Formula & Functional & Result \\
\hline
Co(CH2CHCH2)(CO)3 adsorbed on the Co(0001) surface & rev-vdW-DF2 & shortest Co(adsorbate)–Co(surface) bond length 2.40 Å; minimum bond length from adsorbed-species carbon to surface cobalt 1.91 Å; minimum bond length from adsorbed-species hydrogen to surface cobalt 1.84 Å; minimum bond length from adsorbed-species oxygen to surface cobalt 2.15 Å; longest cobalt-carbon bond length in the adsorbate 2.30 Å; longest C–C bond in the adsorbed species 1.47 Å \\
Co(EtCp) adsorbed on Al/Co-terminated CoAl(110) & rev-vdW-DF2 & shortest Co(adsorbate)–Co(surface) bond length 2.26 Å; minimum bond length from adsorbed-species cobalt to surface aluminum 2.56 Å; longest C–C bond in the adsorbed species 1.53 Å; longest cobalt-carbon bond length in the adsorbate 2.13 Å \\